Calculated properties

Crystal & Case & Theory & Remark & Result \\
\hline
isolated slab with 5 metal-atom layers built from bulk P21/c Hf$_{0.5}$Zr$_{0.5}$O$_2$ in the (111) orientation & Hf and Zr in alternate planes, with 2 H2O taken up on each face per 49 Å² cell & r²SCAN+rVV10 & not checked against measurements; sensitive to the arrangement of H & mean bond length of OH bound to 1 cation (at the face with the higher vacuum level) 2.10 Å; mean Bader charge of OH bound to 1 cation (at the face with the higher vacuum level) -0.68 e; mean bond length of OH bound to 2 cations (at the face with the higher vacuum level) 2.13 Å; mean Bader charge of OH bound to 2 cations (at the face with the higher vacuum level) -0.67 e; mean bond length of H2O bound to 1 cation (at the face with the higher vacuum level) 2.22 Å; mean Bader charge of H2O bound to 1 cation (at the face with the higher vacuum level) 0.00 e \\
freestanding (011)-oriented HfO$_2$ thin film 8 cation layers thick, cut from the ferroelectric orthorhombic Pca2_1 phase & polar axis c, 1×2 cell, with 1 × (OH⁻ added on the positive face and H⁺ added on the negative face) per 74 Å² cell & r²SCAN+rVV10 & not checked against measurements & mean bond length of OH bound to 1 cation (at the polarization's positive face) 1.94 Å; mean Bader charge of OH bound to 1 cation (at the polarization's positive face) -0.64 e \\